DFT results

| Crystal | Case | Theory | Remark | Result |
|---|---|---|---|---|
| CH3C(CH3)NCH* on Al-terminated NiAl(100) | - | r2SCAN+rVV10//rev-vdW-DF2 | the same calculation in rev-vdW-DF2 missed its lab check | formation energy (against CH4(g), NH3(g) and H2(g)) 3.12 eV |
| bare m-HfO2(-111) | band of the rock of CH3 bonded to N (mixed with the antisymmetric N-C stretch of CH3 bonded to N; the 3rd highest in wavenumber of 3 such; 5 modes per cell) at the reacting site after the step SiMe2(NMe2)2 → SiMe2(NMe2)* + NMe2*, simulation cell of 1.3 nm² | r2SCAN+rVV10 | the product may have lower forms | share of the named motion in the band 76 % |
| Al(C2H5)3 + PH3 → Al(C2H5)2(PH2) + C2H6 (gas-phase protonolysis) | - | r2SCAN-D4//ωB97X-D3(BJ) | - | reaction enthalpy at 298 K -65.8 kJ/mol |
| monoclinic HfO2(001) between Ti3AlC(001) electrodes | Hf atom (bonded to 7 O at 2.02 to 2.32 Å; bonded to the added O; 3.0 Å into the monoclinic HfO2(001) from the electrode's outer plane) at interstitial O (1.9 Å into the monoclinic HfO2(001) from the electrode's outer plane) in a stack | r2SCAN ΔSCF | atoms' shifts narrowly missed their lab check; one small model of the interface; the stack's own moments are left out; a final state screened by an electron from the metal, up to 1 eV under the poorly screened one; the oxide's binding energies are probably too high | difference of the Hf 4f binding energy from that of gaseous HfF4 (the solid's counted from the Fermi level, and the gas's from the vacuum level) -8.21 eV |
| surface reaction cyclo[CCH(O)CH2CH2CCHCH2CH2](ads) → cyclo[CCCH2CH2CCH(O)CH2CH2](ads) + H(ads) on Ir(100) | - | harmonic transition-state theory on optB88-vdW//rev-vdW-DF2 | the same calculation in rev-vdW-DF2 missed its lab check on barriers | log10 of the forward rate constant in s⁻¹ (200 °C) 10.7; log10 of the forward rate constant in s⁻¹ (300 °C) 11.2; log10 of the forward rate constant in s⁻¹ (400 °C) 11.5; log10 of the backward rate constant in s⁻¹ (300 °C, per site at unit coverages) 6.6 |
| gas-phase protolysis TaH2Cp2F + HF → TaHCp2F2 + H2 | - | transition-state theory with Eckart tunneling on ωB97M-V//ωB97X-D3(BJ) | this method missed its lab check on rates | log10 of the reaction probability per collision (100 °C, high-pressure limit) -11.2; log10 of the reaction probability per collision (200 °C, high-pressure limit) -9.7; log10 of the reaction probability per collision (300 °C, high-pressure limit) -8.7; log10 of the reaction probability per collision (400 °C, high-pressure limit) -8.0 |
| amorphous In-Ga-Zn oxide (In:Ga:Zn = 4:1:1) | In atom (neighbours O at 2.09, 2.09, 2.13, 2.15, 2.29 and 2.48 Å; nearest metal Zn at 2.98 Å; 3.23 Å from the defect) at interstitial H (charge +1; as a hydroxyl; nearest metals In at 2.7 Å, Zn at 2.7 Å, Zn at 2.8 Å, In at 2.8 Å and In at 2.9 Å) | r2SCAN meta-GGA | not checked against measurements; a learned potential made the glass; without the cell's charged background, about 0.2 eV higher per unit of positive charge; with the core hole its sign may differ | initial-state In 1s binding-energy shift (relative to its element's mean in the defect-free film) -0.09 eV; initial-state In 1s binding-energy shift (relative to the same atom without the defect) 0.43 eV |
| hydrogen loss from adsorbed cyclo[CCH2CH2CHCHCH2CH2CH] forming cyclo[CCH2CHCHCHCH2CH2CH]* and H* on Al/Cu-terminated θ-CuAl2(101) | - | harmonic transition-state theory on rev-vdW-DF2 | this method missed its lab check on barriers | log10 of the forward rate constant in s⁻¹ (200 °C) 3.9; log10 of the forward rate constant in s⁻¹ (300 °C) 5.3; log10 of the forward rate constant in s⁻¹ (400 °C) 6.3; log10 of the backward rate constant in s⁻¹ (300 °C, per site at unit coverages) 5.5 |